Simulation summary

Calculations on SrCaFe2O4 [I4/mmm, tetragonal] with r²SCAN yield a ρ of 4.874 g cm⁻³, an average nearest-neighbor distance of 2.117 Å, a lattice constant a of 5.549 Å, a c of 6.713 Å and an average nearest-neighbor distance at the 4-coordinate Fe site of 1.962 Å.
Calculations on Ni7Ir [P4/mmm, tetragonal] with GGA-PBEsol yield a ρ of 11.36 g cm⁻³, an average nearest-neighbor distance of 2.431 Å, a lattice constant a of 4.170 Å, a c of 5.067 Å and a d_avg (Ni site to first-shell neighbours) of 2.525 Å.
Calculations on Rb2K2Zn2SiGe [Cm] (Cm order with 50% unlike pairs) with r²SCAN yield a ρ of 3.057 g cm⁻³, an average nearest-neighbor distance of 2.975 Å, a lattice constant a of 14.70 Å, a lattice constant b of 10.69 Å, a c of 10.02 Å and a conventional-cell β of 96.19 deg.
With r²SCAN, we obtain for ZnMg4Se2Te3 [C2/m, monoclinic] a ρ of 4.843 g cm⁻³, an average nearest-neighbor distance of 2.668 Å, a lattice constant a of 13.64 Å, a lattice constant b of 4.109 Å, a c of 10.04 Å and a conventional-cell β of 121.0 deg.
With r²SCAN, we obtain for Ag4Y3SbO4S4 [I4mm, tetragonal] a ρ of 6.181 g cm⁻³, an average nearest-neighbor distance of 2.434 Å, a lattice constant a of 5.475 Å, a c of 18.15 Å and an average nearest-neighbor distance at the 4-coordinate Y site of 2.275 Å.
With r²SCAN, we obtain for ZnCoAl4O8 [F-43m, cubic] a ρ of 4.526 g cm⁻³, an average nearest-neighbor distance of 1.918 Å, a lattice constant a of 8.086 Å and an average nearest-neighbor distance at the 4-coordinate Zn site of 1.949 Å.
Calculations on Ba3CrN3 [Cmcm, orthorhombic] with r²SCAN yield a ρ of 5.718 g cm⁻³, an average nearest-neighbor distance of 2.169 Å, a lattice constant a of 9.041 Å, a lattice constant b of 11.14 Å, a c of 5.836 Å and an average nearest-neighbor distance at the 3-coordinate Cr site of 1.758 Å.
Calculations on Mn2SeTe [P3m1, trigonal] with HSE06 (remark: not the ground state) yield a ρ of 4.437 g cm⁻³, an average nearest-neighbor distance of 2.628 Å, a lattice constant a of 4.381 Å, a c of 7.125 Å and an average nearest-neighbor distance at the 4-coordinate Mn site of 2.683 Å.
With r²SCAN, we obtain for Cs2Rh2NiS4 [Cm, monoclinic] a ρ of 4.763 g cm⁻³, an average nearest-neighbor distance of 2.524 Å, a lattice constant a of 10.19 Å, a lattice constant b of 14.89 Å, a c of 6.054 Å and a conventional-cell β of 91.03 deg.
With r²SCAN, we obtain for ZrMoNi2Ge4 [P4mm, tetragonal] a ρ of 8.172 g cm⁻³, an average nearest-neighbor distance of 2.514 Å, a lattice constant a of 3.682 Å, a c of 8.920 Å and an average nearest-neighbor distance at the 12-coordinate Mo site of 2.797 Å.
Calculations on K2HfRuO6 [Fm-3m, cubic] with r²SCAN yield a ρ of 5.961 g cm⁻³, an average nearest-neighbor distance of 2.113 Å, a lattice constant a of 7.967 Å and an average nearest-neighbor distance at the 6-coordinate Hf site of 2.065 Å.
Calculations on YRh2InGe [P4/nmm] with r²SCAN yield a ρ of 8.489 g cm⁻³, an average nearest-neighbor distance of 2.627 Å, a lattice constant a of 4.129 Å, a c of 11.06 Å and an average nearest-neighbor distance at the 4-coordinate In site of 2.739 Å.
With r2SCAN+D3(BJ), we obtain for Ag8CuSn3 [P3m1] (at 2 GPa) a ρ of 9.639 g cm⁻³, an average nearest-neighbor distance of 2.824 Å, a smallest first-neighbour distance of copper of 2.615 Å, a maximum distance from Cu to its first-shell neighbors of 2.620 Å and a relative volume change of -2.539 %.
With GGA-PBEsol, we obtain for RaCr2Bi2 [I4/mmm] (remark: not the ground state) a ρ of 8.462 g cm⁻³, an average nearest-neighbor distance of 2.994 Å, a lattice constant a of 4.729 Å, a c of 13.12 Å and an average nearest-neighbor distance at the 4-coordinate Cr site of 2.793 Å.
With HSE06, we obtain for ZnGa2Se4 [Fd-3m, cubic] (-4.5% uniaxial deformation along [110]) a ρ of 5.737 g cm⁻³, an average nearest-neighbor distance of 2.486 Å, a smallest first-neighbour distance of gallium of 2.536 Å, a maximum distance from Ga to its first-shell neighbors of 2.649 Å and a mean lateral strain ε_lat of 1.431 %. Measurements on unstrained ZnGa2Se4 (defect chalcopyrite, I-4) find a density of 5.21 g/cm³ (structure type marked uncertain).
Calculations on RuCu5Al4 [P3m1, trigonal] with r²SCAN yield a ρ of 6.564 g cm⁻³, an average nearest-neighbor distance of 2.572 Å, a lattice constant a of 2.688 Å, a c of 21.29 Å and an average nearest-neighbor distance at the 12-coordinate Ru site of 2.666 Å.